Computed values

r2SCAN+rVV10 gives KIn2Br3 (potassium indium bromide) in I4/mmm, #139 a mean electron effective mass of 0.35 electron masses.

r2SCAN gives KCoC4O4 in C2/c a mean electron effective mass of 9.40 electron masses.

r2SCAN+rVV10 predicts that CsGdSeS in P-6m2, #187 has a mean electron effective mass of 0.57 electron masses.

r2SCAN gives SrAg2O4 (strontium silver oxide) in I41/a, #88 a mean electron effective mass of 2.80 electron masses.